Calculated properties

We ran HSE06 on Co2AgSn4 (R-3m) and found that its near-Fermi-level density of states (DOS, window half-width ≈ 0.2 eV) is 0.386 states/eV per atom.
We ran WC on ZrSc3O (Pm-3m) and found that its near-Fermi-level density of states (DOS, window half-width ≈ 0.4 eV) is 1.267 states/eV per atom.
When Mo3WSe8 (P-6m2) is calculated with r²SCAN+D3(BJ), the calculated maximum gap around the Fermi energy is 0.967 eV and the calculated ε(lowest unoccupied) − ε(highest occupied) is 0.967 eV.
We ran r²SCAN+rVV10 on In5ZnRh2 (P42/m) and found that its near-Fermi-level density of states (DOS, window half-width ≈ 0.4 eV) is 0.306 states/eV per atom.
We ran vdW-DF2 on a neutral O interstitial in Mo3Zn (Pm-3n) (32-atom cell, Mo-rich) (remark: doubtful: it includes the strain energy of another functional's geometry) and found that its defect formation energy is 0.61 eV.
We ran vdW-DF3-opt1 on Ag5Cu2Al7 (P-6m2) and found that its near-Fermi-level density of states (DOS, window half-width ≈ 0.4 eV) is 0.275 states/eV per atom.
When Ti3Ir2NiGa3 (P-62m) is calculated with r²SCAN, the formation energy from the elements is -0.81 eV per atom.
When an Al2MnV(110) slab (F-43m) (thickness t = 4.1 Å) is calculated with SevenNet-0 (machine-learned potential), the E_surf is 1.80 J/m^2.